Computed values

- SNF (P-421c), at 4 GPa: r2SCAN+D3(BJ) relative volume variation -13.74 %
- La2PbSnO6 (R-3): r²SCAN electron band mass 0.94 m0
- Y3ScO6 (R-3): DD-RSH-CAM calculated bandgap 7.66 eV
- RbPbTlBr6 (P312), +0.75% biaxial strain in the (11-20) plane: GGA-PBEsol ΔE vs. the undeformed cell 0.122 meV/atom, mean biaxial stress (tension positive) 0.066 GPa
- Ca2MgN2 (C2/m), +1% biaxial strain in the (001) plane, other dimensions held: GGA-PBEsol lowest Γ-point phonon frequency excluding acoustic modes (imaginary reported as negative) 146.8 cm^-1
- MgZnTh2N4 (Pmm2): GGA-PBEsol atomic volume 15.3 Å³/atom
- BaCu2SiS4 (I-42m): HSE calculated direct band gap 2.476 eV
- AlPSe4 (I-4), on the lattice of AlPS4: HSE calculated direct band gap 2.431 eV